First-principles data

Calculations on BaSn₂N₂ [#166] with vdW-DF2 (remark: doubtful: it relaxed to a cell whose proportions differ from the given one's by over 8%) yield a volume per atom of 24 Å^3/atom.
Calculations on RuGa₂ [#70] (+0.75% (001) biaxial strain) with DFT-r2SCAN yield a maximum distance from Ga to its first-shell neighbors of 2.804 Å and an out-of-plane strain ε_⊥ for the (001) orientation of -0.469 %.